{"formula": "GeSi3", "sg": "P-4m2", "case": "Ba on Ge's site, an ordered alloy", "xc": "r2SCAN", "remark": "may be far off, from a poor partition", "Q_Bader(Ba), q = 0 [e]": 1.20, "Q_Bader(Ba), q = -1 [e]": 1.21}